Simulation summary

Compound & Space group & Method & Result \\
\hline
TiMoS$_{4}$ & P-6m2, hexagonal & PBE+D3(BJ) & bulk modulus B$_{0}$ 55 GPa \\
PbSn & Pm-3m, cubic & DFT-PBEsol & D(E) averaged from about 0.2 eV below to about 0.2 eV above E$_{F}$ 0.591 states/eV per atom; mean magnitude of the group velocity on the Fermi surface 11.99 10⁵ m/s; total energy with respect to the P2/c structure -21.06 meV atom⁻¹ \\